When stannite copper zinc silicon selenide is calculated with r2SCAN+rVV10, the shear modulus is 31 GPa and the Young's modulus is 82 GPa.

We ran GGA-PBEsol on trigonal HfSc2N3 (P-3m1, no. 164) and found that its surface energy of the lowest termination of the easiest face is 1.52 J/m² and its work function of the lowest termination of the easiest face is 2.33 eV.

We ran r2SCAN meta-GGA on Zn4TeSe3 (R3m) and found that its density is 5.38 g/cm³, its energy above competing phases is 23 meV/atom and its cohesive energy is 2.72 eV/atom.

When tetragonal CoFe6Si (P4/mmm, no. 123) is calculated with r2SCAN meta-GGA, the bulk modulus is 183 GPa.